Ta₂CrRu (space group #225) by DFT-LDA → DOS within ~0.2 eV of EF 0.334 states/eV per atom, mean Fermi velocity ⟨vF⟩ 4.737 10⁵ m/s
Au₅Zn₃ (space group #123) by optB88-vdW → DOS within ~0.2 eV of EF 0.241 states/eV per atom
Sc₂IrCoGa₄ (space group #38) by r2SCAN meta-GGA → DOS within ~0.2 eV of EF 0.634 states/eV per atom
NbS (space group I41md) by GFN1-xTB (tight binding) (remark: doubtful: it relaxed to a cell whose proportions differ from the given one's by over 8%) → DOS within ~0.2 eV of EF 1.960 states/eV per atom, mean Fermi velocity ⟨vF⟩ 1.284 10⁵ m/s, c11 47.40 GPa, c12 106.4 GPa, c13 44.28 GPa, c33 88.41 GPa